Calculated properties

Q: What does PBE, from the optical spectrum give for Cu4 Sc1 Zn1 (F-43m, #216) (wavelength: 633, thickness: 10)?
A: The free-carrier plasma energy is 4.50 eV.

Q: What does r2SCAN, from the optical spectrum give for Li9Hg (R-3m)?
A: The free-carrier plasma energy is 5.20 eV.

Task: estimate the r2SCAN, from the optical spectrum result for spinel CuRh2S4 (Fd-3m, #227).
Answer: free-carrier plasma energy 1.88 eV

Q: What does r2SCAN, from the optical spectrum give for padmaite (BiPdSe)?
A: The free-carrier plasma energy is 2.85 eV.

Task: estimate the PBE, from the optical spectrum result for Hg2 Mg3 (P4/mbm, #127) (wavelength: 250, thickness: 10).
Answer: free-carrier plasma energy 7.07 eV

Q: What does PBEsol, from the optical spectrum give for Ag1 Al1 Ge1 (Ama2, #40) (wavelength: 633, thickness: 10)?
A: The free-carrier plasma energy is 6.47 eV.

Task: estimate the PBEsol, from the optical spectrum result for C1 Fe2 Si1 U1 (Cmcm, #63) (wavelength: 450, thickness: 10).
Answer: free-carrier plasma energy 2.26 eV

Task: estimate the PBEsol, from the optical spectrum result for Mg2 Pd2 Sn1 (R-3m, #166) (wavelength: 633, thickness: 10).
Answer: free-carrier plasma energy 6.64 eV